Calculated properties

litharge (lead(II) oxide), F-for-O substitution by DD-RSH-CAM (remark: further charges may be stable) -> (1+/0) charge transition level above the VBM 2.35 eV, (1+/0) charge transition level below the CBM 0.02 eV
chalcopyrite As₂BeSn (I4̄2d), vacant Sn site, under the most favorable growth conditions for the defect by r²SCAN with HSE06 band edges -> formation energy (charge -2, Fermi level at VBM) 4.69 eV, formation energy (charge -3, Fermi level at VBM) 5.79 eV
Heusler Cu₂InY(111) surface, terminated by Cu over In by r2SCAN -> work function φ 4.1 eV
AgGa₄InTe₈(001) surface (C2), terminated by a half layer of Te over Te and AgGa and, on the other side, terminated by a half layer of Te over Ga, Te and Te by r²SCAN+rVV10 -> mean specific surface energy 0.56 J m-2, energy of filled surface states above the top of the valence band 0.33 eV, mean tensile surface stress τ (in-plane average) 0.5 N/m
La-1111 (LaFeAsO) (P4/nmm), (113) slab, terminated by Fe₂As₁.₅ (out of Fe₂As₂) over La, from the bulk band edges by r2SCAN -> electron affinity (EA) 3.3 eV
DyCoIn5 (P4/mmm), (001) surface, ending in DyIn over 2 In by r2SCAN -> work function φ 3.6 eV
GaPt(100) surface (P2₁3), terminated by GaPt over GaPt by r2SCAN -> tensile surface stress τ averaged over in-plane directions 1.8 N/m
Dy₂OS₂ (Pnma), N-for-S substitution, Wyckoff position 4c at (0.4, 0.25, 0.01) by r²SCAN with HSE06 band edges (remark: further charges may be stable; 4f levels left out) -> (0/1-) charge transition level above the VBM 0.77 eV, (0/1-) charge transition level below the CBM 2.36 eV
NiO₄Sr₂ (Fd3̄m) by r2SCAN -> formation energy from the elements -1.8 eV atom⁻¹
FNaO₄PY (C2/m), Mg-for-Na substitution by r²SCAN with HSE06 band edges -> (1+/0) charge transition level above the VBM 6.43 eV, (1+/0) charge transition level below the CBM 1.09 eV, (0/1-) charge transition level above the VBM 6.87 eV, (0/1-) charge transition level below the CBM 0.65 eV
La₂O₅Pd₂ (P4₂/m), O interstitial by DD-RSH-CAM (remark: further charges may be stable) -> (0/1-) charge transition level above the VBM 1.85 eV, (0/1-) charge transition level below the CBM 1.91 eV, (1-/2-) charge transition level above the VBM 2.95 eV, (1-/2-) charge transition level below the CBM 0.82 eV
BaLa2Sc2O7 (P42/mnm), self-trapped hole by r2SCAN -> polaron self-trapping energy 0.51 eV, energy level above the valence band maximum 1.57 eV, strain energy of the distorted lattice 1.06 eV, barrier height for site-to-site hopping 0.25 eV
vacancy-ordered double perovskite cesium tellurium bromide(111) surface, terminated by CsBr₃ over Te, from the bulk band edges by HSE06 -> electron affinity (EA) 3.8 eV
Sr2Ga2O5 (Pbca), (010) surface, ending in Sr over half a plane of Sr and O, from the bulk band edges by r2SCAN -> electron affinity (EA) -0.4 eV
Co2FeGa (Fm-3m), (100) surface, ending in half a plane of FeGa over 2 Co by r2SCAN -> tensile surface stress τ averaged over in-plane directions 2.7 N/m
LaRhSi2 (Cmcm), (110) surface, ending in La over Si by r2SCAN -> tensile surface stress τ averaged over in-plane directions 1.6 N/m
wurtzite GaN (P63mc), interstitial N by r²SCAN with HSE06 band edges -> (2+/1+) charge transition level above the VBM 0.36 eV, (2+/1+) charge transition level below the CBM 2.84 eV, (1+/0) charge transition level above the VBM 2.00 eV, (1+/0) charge transition level below the CBM 1.20 eV, (0/1-) charge transition level above the VBM 2.61 eV, (0/1-) charge transition level below the CBM 0.58 eV
C₂CaCoO₆(101̄4) surface (R3̄), terminated by O over O and C, from the bulk band edges by HSE06 -> electron affinity (EA) 2.2 eV
CeI₄Sr(010) surface (C2/c), terminated by 2 I over Sr by r2SCAN -> work function φ 3.2 eV
O₂₀Sn₉Ti (C2/m), interstitial H atom by r²SCAN with HSE06 band edges (remark: further charges may be stable) -> FWHM at 300 K of the luminescence from hole capture by a centre of charge 0 0.60 eV
vanadium(III) sulfide (V₂S₃) (P2₁/m) by r2SCAN -> hull distance 18 meV atom⁻¹, cohesive energy 4.86 eV atom⁻¹, mass density 3.81 g/cm3; vs experimental value: V2S3 (phase not stated): density 4.72 g/cm³ (294 K)
ClLaSe(101) surface (Pnma), terminated by Cl over La by r²SCAN+rVV10 -> tensile surface stress τ averaged over in-plane directions 0.5 N/m
OSZn₂ (I4̄2d), vanadium-for-Zn substitution by r²SCAN with HSE06 band edges -> zero-phonon energy for electron capture at a centre of charge +2 1.67 eV, lattice relaxation energy for electron capture by the +2 charge state 0.66 eV, avg. phonon energy (e⁻ capture at q = +2) 66 meV, S (Huang–Rhys, lower bound) for e⁻ capture at q = +2 10.1, classical ΔE_b for nonradiative electron capture at charge +2 0.38 eV, luminescence band maximum for radiative capture of an electron by the defect with charge +2 1.01 eV
Ca₂CuP₃Zn₂ (P6₃/mmc) by r2SCAN -> hull distance 0.0 meV atom⁻¹, cohesive energy 3.55 eV atom⁻¹, mass density 4.07 g/cm3
CrO₆PdSb(100) surface (P4₂nm), terminated by 3 O over PdCrSb, from the bulk band edges by r²SCAN+U -> IP 7.2 eV
SiS2 (P21/c), Al on Si's site, in the growth that favours it most by r²SCAN+rVV10 with HSE06 band edges (remark: further charges may be stable) -> defect formation energy with E_F halfway between the VBM and CBM 0.24 eV
bulk 2H-tungsten disulfide (P6₃/mmc), Cr hopping between interstitial positions, +1 charge state, unpaired electrons: 5 by r2SCAN -> energy barrier for migration within the (0 0 1) plane 0.67 eV
diopside (CaMgSi2O6) (C2/c), Ca vacancy by r²SCAN with HSE06 band edges -> emission bandwidth at 300 K for electron capture by a center of charge -1 0.85 eV
Pd2HfIn (Fm-3m), (110) surface, ending in Pd2HfIn over Pd2HfIn by r2SCAN -> tensile surface stress τ averaged over in-plane directions 2.5 N/m
Nb5Te4 (I4/m), (110) surface, ending in Te over Nb by r2SCAN -> work function φ 3.9 eV
ordered In₀.₅Al₀.₅Sb(110) surface (I4̄2d), terminated by Sb over InAl, from the bulk band edges by HSE06 -> electron affinity (EA) 3.7 eV
AgAsO₆Sb(112̄) surface (C2/c), terminated by O over O and O by r2SCAN -> tensile surface stress τ averaged over in-plane directions -0.3 N/m